Computed values

C2H4FNS (P-1), at 3 GPa by HSE06+D3 -> change in volume -16.88 %
Sc8Fe3RuPd4 (I4/mmm), at 12 GPa by r²SCAN -> change in volume -7.621 %
HfZrTi6Mn4 (I4/mmm), at 15 GPa by r²SCAN -> change in volume -8.697 %
ZrNbMo2Cr4C4 (I4mm), at 5 GPa by r²SCAN -> change in volume -1.775 %
LuScCu2O2Se2 (P4mm), at 20 GPa by HSE06 -> change in volume -14.48 %
KAlSe2 (I-42d), at 2 GPa by HSE06 -> change in volume -7.171 %
SnCl3Br (Pmn2_1), at 0.5 GPa by HSE06+D3 (remark: doubtful: two programs disagree under rev-vdW-DF2) -> change in volume -8.928 %
CaMgNiGa2 (P4/mmm), at 1.5 GPa by r²SCAN -> change in volume -2.142 %
Ba2OsP2 (I4/mmm), at 4 GPa by r²SCAN -> change in volume -8.641 %
Pb2SiC (R3m), at 1.5 GPa by r²SCAN -> change in volume -2.494 %
W2Mo2CrN5 (P3m1), at 15 GPa by r²SCAN -> change in volume -3.640 %
Sc8ZrN6 (R-3), at 4.5 GPa by r²SCAN -> change in volume -3.132 %